HfC [Fm-3m], Os migration by the vacancy mechanism, on C's site, paired with a vacancy of C
functional: r²SCAN
remark: this method missed its lab check
activation energy of diffusion at a fixed vacancy concentration: 2.28 eV

TaN [P-6m2], vacancy-mediated migration of Os, substituting for N, as a complex with a vacant N site
functional: RPBE on r²SCAN geometries
remark: the same calculation in r2SCAN missed its lab check; may not be converged with the cell's size
activation energy of diffusion at a fixed vacancy concentration: 1.30 eV

OsAl [Pm-3m], vacancy-mediated migration of Zn, substituting for Os, as a complex with a vacant Os site
functional: RPBE on r²SCAN geometries
remark: the same calculation in r2SCAN missed its lab check; an upper bound
activation energy of diffusion at a fixed vacancy concentration: 2.62 eV

W2C [P-31m], vacancy-mediated migration of Fe, substituting for W, as a complex with a vacant W site
functional: r²SCAN
remark: this method missed its lab check
activation energy of diffusion at a fixed vacancy concentration: 2.50 eV

RuSi [Pm-3m], Nb migration by the vacancy mechanism, on Si's site, paired with a vacancy of Si
functional: PBEsol on r²SCAN geometries
remark: the same calculation in r2SCAN missed its lab check; may not be converged with the cell's size
activation energy of diffusion at a fixed vacancy concentration: 3.76 eV

NbSi2 [P6222], vacancy-mediated migration of Cr, substituting for Nb, as a complex with a vacant Nb site
functional: RPBE on r²SCAN geometries
remark: the same calculation in r2SCAN missed its lab check; an upper bound
activation energy of diffusion at a fixed vacancy concentration: 4.46 eV

ZrC [Fm-3m], vacancy-mediated migration of Co, substituting for Zr, as a complex with a vacant Zr site
functional: r²SCAN
remark: this method missed its lab check; a lower path may be missing
activation energy of diffusion at a fixed vacancy concentration: 1.98 eV

Ni2Al3 [P-3m1], Zn migration by the vacancy mechanism, on Ni's site, paired with a vacancy of Ni
functional: optB86b-vdW on r²SCAN geometries
remark: the same calculation in r2SCAN missed its lab check; an upper bound
activation energy of diffusion at a fixed vacancy concentration: 2.61 eV

NiAl [Pm-3m], vacancy-mediated migration of Zr, starting from Zr_Ni + V_Ni, lowest-energy pair with Zr moved to the Al site
functional: RPBE on r²SCAN geometries
remark: the same calculation in r2SCAN missed its lab check; an upper bound
activation energy of diffusion at a fixed vacancy concentration: 2.11 eV

Mo2C [Pbcn], vacancy-mediated migration of La, replacing molybdenum, paired with a molybdenum vacancy, with a < c < b
functional: optB86b-vdW on r²SCAN geometries
remark: the same calculation in r2SCAN missed its lab check
activation energy of diffusion at a fixed vacancy concentration: 1.84 eV

RuTi [Pm-3m], Si migration by the vacancy mechanism, on Ti's site, paired with a vacancy of Ti
functional: PBEsol on r²SCAN geometries
remark: the same calculation in r2SCAN missed its lab check; an upper bound
activation energy of diffusion at a fixed vacancy concentration: 2.77 eV

VN [P-6m2], vacancy-mediated migration of Bi, substituting for V, as a complex with a vacant V site
functional: optB86b-vdW on r²SCAN geometries
remark: the same calculation in r2SCAN missed its lab check; a structure wasn't relaxed in its final electronic state
activation energy of diffusion at a fixed vacancy concentration: 1.95 eV

Ti3SiC2 [P63/mmc], vacancy-mediated migration of Mo, substituting for Si, as a complex with a vacant Si site
functional: optB86b-vdW on r²SCAN geometries
remark: the same calculation in r2SCAN missed its lab check
activation energy of diffusion at a fixed vacancy concentration: 0.88 eV

TiB2 [P6/mmm], vacancy-mediated migration of Y, substituting for Ti, as a complex with a vacant Ti site
functional: PBEsol on r²SCAN geometries
remark: the same calculation in r2SCAN missed its lab check; may not be converged with the cell's size
activation energy of diffusion at a fixed vacancy concentration: 6.09 eV

TiSi2 [Cmcm], vacancy-mediated migration of Mg, replacing silicon, paired with a silicon vacancy, with a < c < b
functional: optB86b-vdW on r²SCAN geometries
remark: the same calculation in r2SCAN missed its lab check
activation energy of diffusion at a fixed vacancy concentration: 0.57 eV

Ru2Al3 [I4/mmm], vacancy-mediated migration of Au, substituting for Ru, as a complex with a vacant Ru site
functional: optB86b-vdW on r²SCAN geometries
remark: the same calculation in r2SCAN missed its lab check; an upper bound
activation energy of diffusion at a fixed vacancy concentration: 3.02 eV

ScAl [Pm-3m], vacancy-mediated migration of In, starting from In_Sc + V_Sc, lowest-energy pair with In moved to the Al site
functional: RPBE on r²SCAN geometries
remark: the same calculation in r2SCAN missed its lab check; the whole cell distorts, so it may depend on the cell's size; an upper bound
activation energy of diffusion at a fixed vacancy concentration: 1.14 eV

NbN [P-6m2], vacancy-mediated migration of Be, substituting for Nb, as a complex with a vacant Nb site
functional: optB86b-vdW on r²SCAN geometries
remark: the same calculation in r2SCAN missed its lab check
activation energy of diffusion at a fixed vacancy concentration: 1.55 eV

RhAl [Pm-3m], Pt migration by the vacancy mechanism, on Al's site, paired with a vacancy of Al
functional: RPBE on r²SCAN geometries
remark: the same calculation in r2SCAN missed its lab check; an upper bound
activation energy of diffusion at a fixed vacancy concentration: 2.42 eV

CoSi2 [Fm-3m], vacancy-mediated migration of Ga, substituting for Si, as a complex with a vacant Si site
functional: RPBE on r²SCAN geometries
remark: the same calculation in r2SCAN missed its lab check; a structure wasn't relaxed in its final electronic state; a saddle isn't fully relaxed; an upper bound
activation energy of diffusion at a fixed vacancy concentration: 1.40 eV

IrAl [Pm-3m], vacancy-mediated migration of Pd, substituting for Ir, as a complex with a vacant Ir site
functional: RPBE on r²SCAN geometries
remark: the same calculation in r2SCAN missed its lab check; an upper bound
activation energy of diffusion at a fixed vacancy concentration: 4.32 eV

MoP [P-6m2], vacancy-mediated migration of In, substituting for P, as a complex with a vacant P site
functional: optB86b-vdW on r²SCAN geometries
remark: the same calculation in r2SCAN missed its lab check
activation energy of diffusion at a fixed vacancy concentration: 1.85 eV

ZrSi2 [Cmcm], vacancy-mediated migration of Cr, on Zr's site, paired with a Zr vacancy, axes c < a < b
functional: PBEsol on r²SCAN geometries
remark: the same calculation in r2SCAN missed its lab check; may not be converged with the cell's size; an upper bound
activation energy of diffusion at a fixed vacancy concentration: 4.06 eV

IrSi [Pnma], vacancy-mediated migration of Zr, at an Ir lattice site with a paired Ir vacancy, cell axes ordered b < a < c
functional: r²SCAN
remark: this method missed its lab check; may not be converged with the cell's size
activation energy of diffusion at a fixed vacancy concentration: 1.94 eV

WC [P-6m2], vacancy-mediated migration of K, substituting for W, as a complex with a vacant W site
functional: optB86b-vdW on r²SCAN geometries
remark: the same calculation in r2SCAN missed its lab check; may not be converged with the cell's size
activation energy of diffusion at a fixed vacancy concentration: 1.97 eV

Ta2AlC [P63/mmc], vacancy-mediated migration of Ir, substituting for Al, as a complex with a vacant Al site
functional: optB86b-vdW on r²SCAN geometries
remark: the same calculation in r2SCAN missed its lab check
activation energy of diffusion at a fixed vacancy concentration: 0.86 eV

NbB2 [P6/mmm], vacancy-mediated migration of Fe, substituting for Nb, as a complex with a vacant Nb site
functional: PBEsol on r²SCAN geometries
remark: the same calculation in r2SCAN missed its lab check; an upper bound
activation energy of diffusion at a fixed vacancy concentration: 4.83 eV

TiAlN2 [I41/amd], In migration by the vacancy mechanism, an ordered alloy, on N's site, paired with a vacancy of N
functional: optB86b-vdW on r²SCAN geometries
remark: the same calculation in r2SCAN missed its lab check; an upper bound
activation energy of diffusion at a fixed vacancy concentration: 1.95 eV

Ti2N [P42/mnm], vacancy-mediated migration of La, substituting for Ti, as a complex with a vacant Ti site
functional: RPBE on r²SCAN geometries
remark: the same calculation in r2SCAN missed its lab check
activation energy of diffusion at a fixed vacancy concentration: 1.61 eV

RhSi [Pnma], vacancy-mediated migration of Li, at a Si lattice site with a paired Si vacancy, cell axes ordered b < a < c
functional: RPBE on r²SCAN geometries
remark: the same calculation in r2SCAN missed its lab check
activation energy of diffusion at a fixed vacancy concentration: 0.51 eV

Ni2Si [Pnma], Cd migration by the vacancy mechanism, on Ni's site, paired with a vacancy of Ni, axes b < a < c
functional: r²SCAN
remark: this method missed its lab check
activation energy of diffusion at a fixed vacancy concentration: 1.07 eV

TaB2 [P6/mmm], vacancy-mediated migration of Ru, substituting for Ta, as a complex with a vacant Ta site
functional: RPBE on r²SCAN geometries
remark: the same calculation in r2SCAN missed its lab check
activation energy of diffusion at a fixed vacancy concentration: 4.61 eV